Computed values

Au2HgSnSSe3 (space group Cm); PET-OMAD-S (machine-learned potential) (remark: without LO-TO splitting); highest zone-center phonon frequency: 306 cm⁻¹
BaSrMgB2S6 (space group Cm); PET-MAD-S 1.6 (machine-learned potential); highest zone-centre vibration of the computed cell: 858.6 cm⁻¹
LiLa2AuO2Te2 (space group P-4m2); TASK; calculated smallest direct gap: 2.107 eV
Cd3Mn3Se4Te2 (space group P3m1); r2SCAN (remark: not the ground state); volume: 29.3 Å³ per atom
InMnP (space group P4/nmm); HSE06; calculated band gap: 0.00 eV
Tl2O2ClI (space group Pmm2), +3.6% biaxial strain in the (001) plane; r2SCAN+D3(BJ); lowest optical phonon at the zone centre (negative if imaginary): 28.37 cm⁻¹
CaPtPb2O6 (space group Cmmm), +4.5% [100] uniaxial strain; MACE-MPA-0 (machine-learned potential); lowest optical phonon at the zone centre (negative if imaginary): 49.68 cm⁻¹
Ag2Pd3Zn (space group P4/mmm); PBEsol; lowest optical phonon at the zone centre (negative if imaginary): 79.23 cm⁻¹
In2Al5As4Sb3 (space group R3m); PET-MAD-S 1.6 (machine-learned potential); bulk modulus: 57 GPa
Ti6InBi (space group Pm-3); LDA; formation energy: -0.20 eV per atom
Al6AsP3Sb2 (space group P1); PET-MAD-S 1.6+D3(BJ) (machine-learned potential); volume: 23.3 Å³ per atom
Hf2ZrTi3N6 (space group C2/m), -0.8% [100] uniaxial strain; HSE03+SOC; calculated band gap: 0.00 eV
rubidium lead triiodide (RbPbI3) (space group I4/mcm); PET-OMat-S (machine-learned potential); volume: 49.1 Å³ per atom
Co2NiPt3Cu6 (space group C2/m); HSE06; volume: 13.1 Å³ per atom
VInSbF6 (space group P3); PBEsol+SOC; net magnetic moment: 0.33 μB per atom
Te2SeSO8 (space group Cm); r2SCAN; volume: 15.4 Å³ per atom
V2Al (space group Cmcm); BLYP; density of states within about 0.2 eV of the Fermi level: 0.935 states/eV per atom
Sc3GeSe2 (space group Immm), +3% uniaxial strain along [100]; HSE12 (remark: without LO-TO splitting); highest zone-center phonon frequency: 266 cm⁻¹
Ta3Al5 (space group Cmmm); GAM (remark: without LO-TO splitting); highest zone-center phonon frequency: 377 cm⁻¹
CaTi2O4-type magnesium aluminum oxide, +1.5% [100] uniaxial strain; PBEsol; lowest optical phonon at the zone centre (negative if imaginary): 105.8 cm⁻¹; mean electronic relative permittivity: 3.349; long-wavelength refractive index (mean over directions): 1.830 [measured: unstrained MgAl2O4 (Fd-3m): electronic permittivity 3 (square of refractive index); unstrained MgAl2O4 (spinel, Fd-3m): refractive index 1.72 (visible light)]
HfZrTiTe6 (space group P312); LDA (remark: doubtful: it includes the strain energy of another functional's geometry); formation energy: -0.78 eV per atom
K6H4IBr (space group C2/m); PBEsol; static dielectric constant: 7.9
LiHgI3 (space group C2/m); r2SCAN+D3(BJ) (remark: without LO-TO splitting); highest zone-center phonon frequency: 249 cm⁻¹
Mg2GeSiAs4 (space group I-42m); r2SCAN (remark: doubtful: the gap is so narrow that the bands may be crossed or inverted); calculated band gap: 0.14 eV
AgMnInS3 (space group P1); PBEsol+DMFT; largest lasting moment of a d shell in the paramagnet: 4.710 μB; largest instantaneous moment of a d shell: 4.741 μB
Pb2GeSi7 (space group Imm2); vdW-DF-cx; density of states within about 0.2 eV of the Fermi level: 0.079 states/eV per atom
FrScS2 (space group P6_3/mmc); HSE06; elastic constant C13: 24.60 GPa; elastic constant C33: 106.6 GPa; elastic constant C44: 25.83 GPa; Poisson's ratio (Hill average): 0.249; longitudinal speed of sound in a polycrystal: 4.141 km/s; transverse speed of sound in a polycrystal: 2.394 km/s
Ta2WMo2C5 (space group P3m1); optPBE-vdW; density of states within about 0.2 eV of the Fermi level: 0.443 states/eV per atom
Mg2GaAl2 (space group P2/m); PBEsol; formation energy: -0.03 eV per atom
HOF (space group P2_12_12_1), at 4 GPa; DD-RSH-CAM; calculated smallest direct gap: 11.50 eV
NbAlN2 (space group P3m1); PBEsol; lattice constant a: 3.139 Å; lattice constant c: 5.562 Å; density: 5.175 g/cm³; mean distance to the nearest neighbour: 1.941 Å
SiGe3O8 (space group P-4), ε_biax = +2.4% in the (001) plane; r2SCAN; volume: 16.1 Å³ per atom